First-principles data

Compound & Space group & Case & Functional & Ground-state q$_{Bader}$(C) [e] \\
\hline
quartz (SiO$_{2}$) & No. 154 & complex formed by an interstitial sodium atom and substitutional carbon on the silicon site (Na$_{\mathrm{i}}$–C$_{\mathrm{Si}}$), charge +1, atom: C with 4 O at 1.36 to 1.43 Å, part of the defect & r2SCAN & 2.31 \\